Calculated properties

When rhombohedral LuBiC3N6 (R3) ((0001)-plane biaxial strain: +2%, cell clamped out of plane) is calculated with HSE06 hybrid DFT, the theoretical direct band gap is 4.036 eV, the strain energy Es is 4.578 meV/atom and the average in-plane stress (tensile positive) is 2.075 GPa.

When hexagonal Hf4MgN2Te (P-6m2) is calculated with r2SCAN meta-GGA, the cell volume per atom is 17.1 Å3/atom.

When Ta3WO8 (I4/mmm) is calculated with r2SCAN meta-GGA, the formation energy from the elements is -2.29 eV atom⁻¹.

When tetragonal PbSnO3 (I4/mcm) ((001) biaxial strain, ε = -1.5%) is calculated with rMS-RPBEl, the strain energy Es is 5.544 meV/atom and the average in-plane stress (tensile positive) is -3.900 GPa.

We ran HSE06 hybrid DFT on orthorhombic Li2NaTaSe2S2 (Fmm2) and found that its formation energy from the elements is -1.20 eV atom⁻¹.

We ran DFT (PBEsol) on tetragonal La4O3 (I4/mmm) ((001) biaxial strain, ε = +1%) and found that its D(E) averaged from about 0.2 eV below to about 0.2 eV above EF is 0.742 states/eV per atom, its strain energy Es is 2.631 meV/atom and its average in-plane stress (tensile positive) is 1.876 GPa.

When MgScAl6 (P4/mmm) (-0.5% biaxial strain in the (001) plane) is calculated with r2SCAN meta-GGA, the cell volume per atom is 17.0 Å3/atom.

We ran DFT-LDA on CdSn2O2Br2 (C2/m) and found that its average electron effective mass is 0.39 m_e.